Simulation summary

crystal; space group; case; method; remark; result
lanthanum zirconate pyrochlore; -; Fe_Zr defect, 1 in 8; r2SCAN; -; "total spin magnetic moment of the cell 4 μB; max. atomic spin moment m_s 3.351 μB"
Ca2TaPt3Si4; P-4m2, #115; neutral v_Ta defect, 40-atom cell, from the pure elements; LDA; doubtful: it includes the strain energy of another functional's geometry; defect formation energy 1.80 eV
Ba3Mg6Pt3Ag2Au; Fmm2, #42; -; PBEsol; -; "calculated density 7.291 g/cm³; mean NN distance 2.843 Å; length of lattice vector a 6.220 Å; unit-cell parameter b 18.70 Å; cell length c 12.19 Å; average distance between Au and its 5 nearest neighbours 2.794 Å"
CoCuF6; C2/m; -; BEEF-vdW; doubtful; max. atomic spin moment m_s 2.847 μB
A15 Mo3Ir; -; Pd_Ir defect, 1 in 8; optB86b-vdW; -; D(E) averaged from about 0.4 eV below to about 0.4 eV above E_F 1.099 states/eV per atom
(100)-oriented CdHgOSe surface; Pca2_1, #29; 16.7 Å film; HSE06; -; computed E_g 0.80 eV
CsRbK2Cl4; P2/m, #10; neutral v_Cl defect (next to 1 Cs, 3 K and 2 Rb), 32-atom cell; HSE06; doubtful: a hybrid seldom loses a moment, so this one has probably kept a false state from its start; "computed largest energy gap near the Fermi level 5.200 eV; computed E_gap (HOMO-LUMO) 0.000 eV; total spin magnetic moment of the cell 0.000 μB; max. atomic spin moment m_s 0.000 μB"
(001)-oriented Rb2TcBr2I4 surface; C2/m, #12; 18.9 Å film; r2SCAN; doubtful: a label or description may not fit the structure that was computed; surface energy per unit area 0.08 J/m²